Computed values

Ge5C3 (P3m1) by PET-OMat-S (machine-learned potential) => formation enthalpy 0.5 eV per atom
hcp Al by DFT (LDA) => DOS within ~0.2 eV of EF 0.404 states/eV per atom, mean carrier speed at the Fermi energy 15.08 10⁵ m/s
A15 Ti3Au, -0.8% (001) biaxial strain by DFT (r2SCAN) => DOS within ~0.2 eV of EF 0.890 states/eV per atom, E(ε) − E(0) 2.388 meV atom⁻¹, average of the two in-plane principal stresses (tension taken as positive) -2.483 GPa
In3BN4 (#8) by DFT (LDA) => atomic volume 13 Å^3/atom
ordered Sn0.25Ge0.75Br2 (#187) by hybrid DFT (HSE06) => calculated energy gap 2.3 eV
In2Ga2NAs3 (#6) by DFT-PBEsol => bulk modulus 71 GPa
Zn2GeSiN4 (#7), ε_[001] = -1.2%, uniaxial by DFT-PBEsol => atomic volume 11 Å^3/atom
GeSi3C4 (Pmm2), at 2 GPa by r2SCAN+rVV10 => atomic volume 11 Å^3/atom